When AgPtTi (space group P4/nmm) is calculated with r2SCAN, the ρλ figure of merit for c-axis transport is 23.70 10⁻¹⁶ Ω m². When Cu$_2$ScMg (space group Fm-3m) ((111) in-plane biaxial strain of +2%) is calculated with PBEsol, the D(E) averaged from about 0.2 eV below to about 0.2 eV above E$_F$ is 0.701 states/eV per atom, the ⟨v$_F$⟩ is 4.804 10⁵ m/s, the strain energy is 7.091 meV per atom and the mean in-plane stress (negative in compression) is 3.445 GPa. When Sc$_2$O (space group P4/nmm) is calculated with r2SCAN, the wavenumber of the lowest-lying optical phonon at the Brillouin zone centre (negative if imaginary) is 166.7 cm-1. We ran HSE06 on Ti$_3$O (space group Cmmm) and found that its D(E) averaged from about 0.2 eV below to about 0.2 eV above E$_F$ is 0.401 states/eV per atom and its ⟨v$_F$⟩ is 4.045 10⁵ m/s.